Formula & Theory & Remark & Result \\
\hline
amorphous Ga15Ge8Te77 & r²SCAN+rVV10 & a learned potential made the glass & density 5.411 g/cm³; Young's modulus 19.8 GPa; mean coordination 2.73; mean bond length 2.704 Å; formation energy -0.0575 eV/atom \\
melt-quenched amorphous In$_{0.65}$Hf$_{0.24}$Zr$_{0.11}$O$_{x}$ & r²SCAN+rVV10 & a learned potential made the glass & density 7.328 g/cm³; Young's modulus 115 GPa; mean coordination of the cations 5.84; mean bond length 2.141 Å; formation energy -2.51 eV/atom \\
amorphous Hf50W27La23 oxide & r²SCAN+rVV10 & a learned potential made the glass & density 7.736 g/cm³; Young's modulus 95.2 GPa; mean coordination of the cations 6.37; mean bond length 2.166 Å; formation energy -3.28 eV/atom \\
melt-quenched amorphous Ta$_{0.63}$Si$_{0.24}$La$_{0.13}$O$_{x}$ & r²SCAN+rVV10 & a learned potential made the glass & density 6.419 g/cm³; Young's modulus 80.7 GPa; mean coordination of the cations 5.49; mean bond length 1.999 Å; formation energy -3.11 eV/atom \\